Calculated properties

With the mean of r2SCAN and BEEF-vdW, we obtain for an O adlayer on a monolayer Mo film on the Pt(111) substrate a O adsorption energy at 1/4 ML of -4.24 eV, a O adsorption energy from 1/4 to 1/2 ML of -4.22 eV, a O adsorption energy from 1/2 to 1 ML of -3.85 eV, a change in work function at 1/4 ML of -0.22 eV, a upright O vibration at 1/4 ML of 503 cm⁻¹ and an energy of swapping the top two layers under oxygen of 0.85 eV/atom.
With r2SCAN (on a learned potential's structure, mesh ang: 32), we obtain for a (11-22) grain boundary in Ru with vacancies at both the loose site and the tight site a segregation energy per defect of -1.77 eV and a boundary energy of 2.282 J/m².